Calculated properties

Sr₂SI₂ in C2/m, No. 12 was studied in PET-OMAD-S+D3(BJ) (machine-learned potential), where its cell volume per atom equals 33.5 Å³/atom.

Within r²SCAN, the neutral oxygen interstitial (Oᵢ) in HfZrTaS₆ in P312, No. 149 (27-atom cell) is found to have an electronic density of states near the Fermi level (within about 0.4 eV) of 0.308 states/eV per atom.